crystal; case; functional; remark; result
a-InGaZnO4 (cooling rate 3 K/ps); "O atom (bonded to 2 In and 1 Ga; 2.44 Å from the defect) at an O vacancy holding two H (charge +2; as one H on metal and a hydroxyl; the missing O was bonded to 3 In and 1 Zn; nearest metals In at 2.1 Å, In at 2.1 Å, In at 2.6 Å, Zn at 2.7 Å and Ga at 3.2 Å)"; r²SCAN; "not checked against measurements; a learned potential made the glass; without the cell's charged background, about 0.2 eV higher per unit of positive charge; with the core hole its sign may differ"; "O 1s binding energy shift without final-state effects, relative to the O average in the defect-free film 0.18 eV; initial-state oxygen 1s core-electron binding energy minus that of the same atom without the defect 0.64 eV"
the gas-phase dissociation AgCl(NH3)⁻ (in loosely held pieces) → AgCl⁻ + NH3; -; ωB97M-V//ωB97X-D3(BJ); not checked against measurements; energy change on dissociation at 0 K 0.25 eV
gaseous Si3Cl8; name: octachlorotrisilane; ωB97X-D3(BJ); -; "shortest silicon–chlorine bond length 2.029 Å; longest Si-Cl bond 2.039 Å; silicon–silicon bond length 2.313 Å"
dissociative (e,2e) reaction of gas-phase NbH4 leading to neutral NbH3 and the H⁺ ion; -; ωB97M-V//ωB97X-D3(BJ); "not checked against measurements; a structure keeps a stray imaginary mode"; thermochemical reaction threshold ΔE(0 K) 16.18 eV